Compound & Space group & Case & Functional & Remark & Result \\
\hline
wurtzite MgTe & P6$_3$mc, No. 186 & electron carriers & PBEsol on HSE06 bands+SOC & - & μ$_{drift}$ (∥ a, 300 K) 400 cm²/(V s); c-axis drift mobility (300 K) 420 cm²/(V s) \\
CuAu-type In$_{0.5}$Ga$_{0.5}$P & - & p-type transport & PBEsol on HSE06 bands+SOC & - & drift mobility at room temperature 290 cm²/(V s); weighted mobility (T = 300 K) 100 cm²/(V s); diffusivity D (T = 300 K) 7.5 cm²/s; transport relaxation time τ at room temperature 77 fs; percentage of resistivity due to acoustic-phonon scattering, rounded to the nearest 5 percent 15; conductivity effective mass at room temperature 0.46 m_e \\
anatase TiO$_2$ & I4$_1$/amd, No. 141 & electron carriers & PBEsol on HSE06 bands & The power factor isn't converged with the carriers' mesh of wavevectors & μ$_{drift}$ (∥ a, 300 K) 260 cm²/(V s); c-axis drift mobility (300 K) 42 cm²/(V s) \\
chalcopyrite ZnSiP$_2$ & I$\bar{4}$2d, No. 122 & p-type transport & PBEsol on HSE06 bands+SOC & The power factor isn't converged with the carriers' mesh of wavevectors & drift mobility at room temperature 400 cm²/(V s); weighted mobility (T = 300 K) 140 cm²/(V s); diffusivity D (T = 300 K) 10 cm²/s; transport relaxation time τ at room temperature 110 fs; percentage of resistivity due to acoustic-phonon scattering, rounded to the nearest 5 percent 10; conductivity effective mass at room temperature 0.50 m_e \\
tetragonal GaCd$_2$AgSe$_4$ & I$\bar{4}$2m, No. 121 & electron carriers & PBEsol on HSE06 bands & - & μ$_{drift}$ (∥ a, 300 K) 1100 cm²/(V s); c-axis drift mobility (300 K) 1200 cm²/(V s) \\
beta-TeO$_3$ & - & p-type transport & PBEsol on HSE06 bands & At their thermal speed the carriers would travel less than 0.5 nm between collisions, so transport in bands, which the calculation assumes, doesn't hold & drift mobility at room temperature 4.0 cm²/(V s); weighted mobility (T = 300 K) 110 cm²/(V s); diffusivity D (T = 300 K) 0.10 cm²/s; transport relaxation time τ at room temperature 7.9 fs; percentage of resistivity due to acoustic-phonon scattering, rounded to the nearest 5 percent 15; conductivity effective mass at room temperature 3.5 m_e \\
GaS & R-3m & holes & PBEsol on HSE06 bands & - & drift mobility at room temperature 73 cm²/(V s); weighted mobility (T = 300 K) 79 cm²/(V s); diffusivity D (T = 300 K) 1.9 cm²/s; transport relaxation time τ at room temperature 22 fs; percentage of resistivity due to acoustic-phonon scattering, rounded to the nearest 5 percent 25; conductivity effective mass at room temperature 0.53 m_e \\
wurtzite MgSe & P63mc & electrons & PBEsol on HSE06 bands & - & drift mobility at room temperature 300 cm²/(V s); weighted mobility (T = 300 K) 29 cm²/(V s); diffusivity D (T = 300 K) 7.8 cm²/s; transport relaxation time τ at room temperature 37 fs; percentage of resistivity due to acoustic-phonon scattering, rounded to the nearest 5 percent 15; conductivity effective mass at room temperature 0.22 m_e \\